First-principles data

r2SCAN gives the Ca-Cu-Al compound CaCu4Al6 in P-6m2 an elastic constant C11 of 154 GPa, an elastic constant C12 of 83.4 GPa, an elastic constant C13 of 59.0 GPa, an elastic constant C33 of 187 GPa and an elastic constant C44 of 66.0 GPa.

r2SCAN+rVV10 gives C8H10Cl2O2Ru in P-1 an elastic constant C11 of 23.9 GPa, an elastic constant C12 of 7.1 GPa, an elastic constant C13 of 11.1 GPa, an elastic constant C22 of 36.0 GPa, an elastic constant C23 of 13.0 GPa and an elastic constant C33 of 31.0 GPa.

r2SCAN gives the manganese titanium sulfide Mn2Ti3S8 in C2/m an elastic constant C11 of 92.8 GPa, an elastic constant C12 of 34.9 GPa, an elastic constant C13 of 38.3 GPa, an elastic constant C22 of 137 GPa, an elastic constant C23 of 47.6 GPa and an elastic constant C33 of 129 GPa.

r2SCAN gives the Sr-Ga-Al compound Sr3Ga3Al2 in Cmcm an elastic constant C11 of 82.1 GPa, an elastic constant C12 of 32.0 GPa, an elastic constant C13 of 23.7 GPa, an elastic constant C22 of 73.2 GPa, an elastic constant C23 of 16.1 GPa and an elastic constant C33 of 88.0 GPa.

r2SCAN gives the yttrium gold sulfide YAuS2 in Pnma an elastic constant C44 of 6.1 GPa, an elastic constant C55 of 24.6 GPa and an elastic constant C66 of 21.1 GPa.

r2SCAN predicts that the Mo-Rh compound Mo3Rh5 in Amm2 has an elastic constant C11 of 545 GPa, an elastic constant C12 of 175 GPa, an elastic constant C13 of 191 GPa, an elastic constant C22 of 518 GPa, an elastic constant C23 of 170 GPa and an elastic constant C33 of 486 GPa.

r2SCAN+rVV10 gives Cu2HgGeTe2Se2 in C2 an elastic constant C46 of -0.3 GPa.

r2SCAN gives the manganese tin boride Mn8Sn2B3 in Pmmn an elastic constant C44 of 70.2 GPa, an elastic constant C55 of 73.6 GPa and an elastic constant C66 of 110 GPa.